[r2SCAN meta-GGA] Ir5Zn2GeB2 [Pmc21]: ρ_calc = 15.29 g/cm³, ΔE vs. competing phases = 114 meV per atom, cohesion energy = 5.68 eV/atom, D(EF) = 0.33 per eV per atom
[r2SCAN meta-GGA] BaCaSiO4 [P3m1]: ρ_calc = 4.39 g/cm³, ΔE vs. competing phases = 47 meV per atom, cohesion energy = 6.13 eV/atom
[r2SCAN meta-GGA] Cs2AlBS4 [P-1, no. 2]: ρ_calc = 2.77 g/cm³, ΔE vs. competing phases = 67 meV per atom, cohesion energy = 4.10 eV/atom
[r2SCAN meta-GGA] BaSrHg4 intermetallic [P6/mmm, no. 191]: ρ_calc = 9.30 g/cm³, ΔE vs. competing phases = -1 meV per atom, cohesion energy = 1.52 eV/atom, D(EF) = 0.73 per eV per atom